PBEsol+D3(BJ) run on trigonal ordered GaP₀.₅Sb₀.₅ (#156) finished: electronic DOS in a window of about ±0.4 eV centered on the Fermi energy = 0.085 states/eV per atom
PBE run on trigonal Mo₂N₄TaW (#156), neutral point defect V(N) (next to 1 Mo and 3 Ta), 32-atom simulation cell finished: electronic DOS in a window of about ±0.4 eV centered on the Fermi energy = 0.602 states/eV per atom
AM05 run on tetragonal diiron phosphide (#129), point defect Mn(Fe) (13-fold site), 12.5% Mn substitution finished: electronic DOS in a window of about ±0.4 eV centered on the Fermi energy = 1.016 states/eV per atom, spin polarization P close to the Fermi level = -53.34 %, M_tot per cell = 12.17 Bohr magnetons, max. atomic spin moment m_s = 2.493 Bohr magnetons
PBE run on orthorhombic NbSi₄Ti (#22), point defect Zn(Si) (14-fold site), 25% Zn substitution finished: electronic DOS in a window of about ±0.4 eV centered on the Fermi energy = 0.549 states/eV per atom